Calculated properties

r²SCAN+D4 gives Cl substituting for F in Cs3SO4F (P-43m) (1 in 4) a calculated largest energy gap near the Fermi level of 5.072 eV and a calculated energy gap between occupied and unoccupied states of 5.072 eV.
DFT (PBEsol) gives a Va_Ti^{×} center in trigonal Li2TiN2 (P-3m1) (45-atom cell) (remark: doubtful: the moment doesn't fit the electron count, so bands are partly filled on this k-mesh) a calculated largest energy gap near the Fermi level of 1.149 eV and a calculated energy gap between occupied and unoccupied states of 0.000 eV.